{"compound": "CoRu₃", "space_group": "P6₃/mmc, #194", "system": "(0001) face, thickness t = 4.2 Å", "method": "PBEsol", "⟨dNN⟩ [Å]": 2.463, "slab thickness between the outermost nuclei [Å]": 1.992, "shortest interatomic distance d_min [Å]": 2.463}
{"compound": "NbSmNaKO₅", "space_group": "P4/nmm, #129", "system": "(100) face, thickness t = 11.3 Å", "method": "PBEsol", "⟨dNN⟩ [Å]": 2.080, "slab thickness between the outermost nuclei [Å]": 12.02, "shortest interatomic distance d_min [Å]": 1.820}
{"compound": "Sn₄AuPt", "space_group": "P4/mmm, #123", "system": "(101) face, thickness t = 3.8 Å", "method": "r2SCAN", "⟨dNN⟩ [Å]": 2.772, "slab thickness between the outermost nuclei [Å]": 1.899, "shortest interatomic distance d_min [Å]": 2.726}
{"compound": "IrLaGe₂", "system": "(001)-oriented film, ≈9 Å thick, Ir → Pt substitution at the outermost Ir sites", "method": "PBEsol", "⟨dNN⟩ [Å]": 2.646, "thickness between the outermost atoms [Å]": 6.809, "dNN between a substituted site and the rest of the film [Å]": 2.455}
{"compound": "CuAgScY", "space_group": "F4̄3m, #216", "system": "(110) face, thickness t = 4.8 Å", "method": "r2SCAN", "⟨dNN⟩ [Å]": 2.685, "slab thickness between the outermost nuclei [Å]": 3.004, "shortest interatomic distance d_min [Å]": 2.606}
{"compound": "CuCo₂Nb", "space_group": "Fm3̄m, #225", "system": "(110) face, thickness t = 8.2 Å", "method": "r2SCAN", "⟨dNN⟩ [Å]": 2.435, "slab thickness between the outermost nuclei [Å]": 6.578, "shortest interatomic distance d_min [Å]": 2.418}
{"compound": "Ag₂AuMg₃", "system": "(101)-oriented film, slab thickness ca. 9 Å, Miller indices {310} in the underlying cubic lattice, Cd substitution at the outermost Ag positions", "method": "PBEsol", "⟨dNN⟩ [Å]": 2.791, "thickness between the outermost atoms [Å]": 8.685, "dNN between a substituted site and the rest of the film [Å]": 2.883}
{"compound": "Zr2Ni4InGa", "space_group": "P-3m1", "system": "(10-10) surface, 7.2 Å film", "method": "r2SCAN", "⟨dNN⟩ [Å]": 2.426, "slab thickness between the outermost nuclei [Å]": 5.847, "shortest interatomic distance d_min [Å]": 2.306}
{"compound": "TaMo2C", "system": "(11-20) film, about 8 Å thick (on the ordered crystal's own axes), with V for the outermost Mo", "method": "PBEsol", "⟨dNN⟩ [Å]": 2.195, "thickness between the outermost atoms [Å]": 5.998, "dNN between a substituted site and the rest of the film [Å]": 1.976}
{"compound": "AlAu₂", "space_group": "I4₁/amd, #141", "system": "(001) face, thickness t = 22.8 Å", "method": "r2SCAN", "⟨dNN⟩ [Å]": 2.663, "slab thickness between the outermost nuclei [Å]": 20.36, "shortest interatomic distance d_min [Å]": 2.648}
{"compound": "AlCoTi", "space_group": "P6̄2m, #189", "system": "(101̄0) face, thickness t = 8.0 Å", "method": "r2SCAN", "⟨dNN⟩ [Å]": 2.383, "slab thickness between the outermost nuclei [Å]": 6.572, "shortest interatomic distance d_min [Å]": 2.301}
{"compound": "copper indium sulfide", "space_group": "Pnma, #62", "system": "(110) face, thickness t = 9.2 Å", "method": "HSE06", "⟨dNN⟩ [Å]": 2.305, "slab thickness between the outermost nuclei [Å]": 10.36, "shortest interatomic distance d_min [Å]": 2.139}
{"compound": "GaIn₂P₂Sb", "space_group": "I4̄m2, #119", "system": "(100) face, thickness t = 6.3 Å", "method": "r2SCAN", "⟨dNN⟩ [Å]": 2.515, "slab thickness between the outermost nuclei [Å]": 5.192, "shortest interatomic distance d_min [Å]": 2.361}
{"compound": "AlCa₂Sr", "system": "(110)-oriented film, around 8 Å in thickness, indices relative to the ordered structure's axes, outermost Ca exchanged for Y", "method": "PBEsol", "⟨dNN⟩ [Å]": 3.148, "thickness between the outermost atoms [Å]": 6.086, "dNN between a substituted site and the rest of the film [Å]": 2.990}
{"compound": "boron monoselenide", "space_group": "R3m, #160", "system": "isolated sheet, thickness of 2 layers", "method": "HSE06+D3", "⟨dNN⟩ [Å]": 1.894, "thickness between the outermost atoms [Å]": 10.90, "mean layer spacing [Å]": 7.339}
{"compound": "Al₃Cu₃Ag", "space_group": "R3m, #160", "system": "(112̄0) face, thickness t = 5.5 Å", "method": "r2SCAN", "remark": "doubtful: the cells may differ in a second way, such as a distortion that only some of them made, so their differences needn't come from the stated change", "⟨dNN⟩ [Å]": 2.507, "slab thickness between the outermost nuclei [Å]": 4.336, "shortest interatomic distance d_min [Å]": 2.376}